Relaxed structures from a DFT study of the aqueous cleavage of the Si-C bond of SiF3-CH2Si(OH)3 (a cluster model of SiC or SiCO) by F⁻; 3 further explicit waters

They can include metastable forms and fragments. Learned potentials proposed many of the starting structures.

The reactants' complex (1 C, 4 F, 11 H, 6 O and 2 Si atoms, charge -1, singlet), relaxed in B3LYP-D4 in a continuum of water:
24
pbc="F F F"
O 0.093 1.73 -1.424
Si -0.621 2.084 0.003
O -1.062 3.672 0.008
O 0.346 1.771 1.274
C -2.257 1.187 0.167
Si -2.244 -0.621 0.181
F -3.69 -1.275 0.374
F -1.685 -1.263 -1.177
F -1.347 -1.249 1.343
F 2.246 0.125 1.177
O 1.674 -2.399 1.365
O 1.013 -2.678 -1.289
O 2.046 -0.071 -1.426
H 0.815 1.035 -1.468
H -0.363 4.338 -0.08
H 1.107 1.101 1.234
H -2.743 1.515 1.104
H -2.913 1.503 -0.664
H 2.491 -2.868 1.59
H 1.921 -1.431 1.348
H 0.052 -2.561 -1.347
H 1.212 -2.665 -0.319
H 1.675 -0.978 -1.522
H 2.233 -0.003 -0.452

The products' complex (1 C, 4 F, 11 H, 6 O and 2 Si atoms, charge -1, singlet), relaxed in B3LYP-D4 in a continuum of water:
24
pbc="F F F"
O -0.24 -0.732 1.548
Si 1.364 -0.656 1.089
O 1.77 0.926 1.253
O 1.504 -1.182 -0.462
C 2.45 -1.684 2.162
Si -1.638 -0.443 -2.357
F -2.522 0.817 -1.599
F -2.308 -1.496 -1.296
F -0.844 -1.72 -3.117
F -2.46 -0.134 -3.738
O -1.999 1.405 1.062
O 0.11 2.429 -0.318
O -0.184 0.283 -2.033
H -0.715 -1.56 1.381
H 1.269 1.577 0.703
H 0.952 -0.707 -1.131
H 2.145 -2.742 2.121
H 2.39 -1.35 3.21
H -2.38 1.153 0.199
H -1.431 0.639 1.302
H 0.152 3.376 -0.518
H -0.698 2.288 0.237
H -0.189 1.133 -1.534
H 3.5 -1.617 1.836

An intermediate (1 C, 4 F, 11 H, 6 O and 2 Si atoms, charge -1, singlet), relaxed in B3LYP-D4 in a continuum of water:
24
pbc="F F F"
O -0.231 0.988 2.948
Si 0.108 0.205 1.534
O 1.088 -1.052 1.914
O -1.266 -0.448 0.883
C 0.875 1.468 0.416
Si 0.969 1.119 -1.414
F 2.32 0.055 -1.241
F 1.878 2.076 -2.385
F 0.174 -0.114 -2.159
F -0.406 2.118 -1.776
O -0.967 -2.822 -0.527
O 1.773 -2.506 -0.273
O -2.719 1.279 -0.595
H -0.617 0.475 3.674
H 1.387 -1.643 1.174
H -1.872 0.166 0.388
H 1.901 1.622 0.791
H 0.322 2.408 0.575
H -1.154 -1.977 -0.055
H -1.339 -2.701 -1.414
H 0.834 -2.689 -0.512
H 2.02 -1.715 -0.791
H -3.11 1.997 -0.076
H -1.97 1.691 -1.078

An intermediate (1 C, 4 F, 11 H, 6 O and 2 Si atoms, charge -1, singlet), relaxed in B3LYP-D4 in a continuum of water:
24
pbc="F F F"
O -1.985 0.426 0.839
Si -0.561 0.35 1.643
O -0.046 -1.229 1.73
O -0.977 0.897 3.148
C 0.839 1.325 0.933
Si 0.935 1.608 -0.918
F -0.184 2.922 -0.852
F 2.07 0.31 -1.153
F 2.092 2.65 -1.46
F -2.567 -1.626 -0.762
O -0.585 -1.742 -2.035
O -0.035 0.859 -2.083
O 1.468 -2.24 -0.373
H -2.222 -0.309 0.224
H -0.658 -1.887 2.093
H -0.26 1.113 3.762
H 0.775 2.322 1.402
H 1.769 0.855 1.29
H -1.65 -1.715 -1.356
H 0.149 -2.082 -1.448
H -0.851 1.348 -2.266
H -0.354 -0.775 -2.148
H 1.859 -1.387 -0.655
H 0.981 -1.995 0.445

An intermediate (1 C, 4 F, 11 H, 6 O and 2 Si atoms, charge -1, singlet), relaxed in B3LYP-D4 in a continuum of water:
24
pbc="F F F"
O -1.129 1.606 -3.372
Si -0.474 1.024 -1.969
O -0.751 -0.616 -2.022
O 1.141 1.368 -2.077
C -1.236 1.583 -0.403
Si -0.551 0.878 1.263
F 0.023 0.047 2.632
F 0 2.36 1.875
F -2.066 1.011 2.036
F 1.045 0.567 0.548
O 2.623 -1.526 1.147
O -1.072 -0.933 0.663
O 0.352 -2.941 1.689
H -0.977 2.537 -3.592
H -0.321 -1.168 -2.693
H 1.587 1.205 -1.226
H -1.15 2.682 -0.356
H -2.316 1.366 -0.463
H 2.102 -0.71 0.97
H 3.16 -1.319 1.927
H -0.565 -1.692 1.079
H -0.984 -1.046 -0.314
H 0.311 -3.733 1.132
H 1.248 -2.551 1.526

A reactant or product on its own (1 C, 3 F, 5 H, 3 O and 2 Si atoms, singlet), relaxed in B3LYP-D4 in a continuum of water:
14
pbc="F F F"
O 1.701 0.95 0.247
Si 0.102 0.918 0.6
O -0.606 2.399 0.571
O -0.046 0.372 2.138
C -0.669 -0.225 -0.651
Si 0.115 -1.838 -0.925
F 0.416 -2.635 0.427
F -0.776 -2.829 -1.806
F 1.514 -1.746 -1.689
H 2.3 1.51 0.765
H -0.716 2.857 -0.277
H -0.913 0.385 2.571
H -0.707 0.291 -1.627
H -1.715 -0.408 -0.345
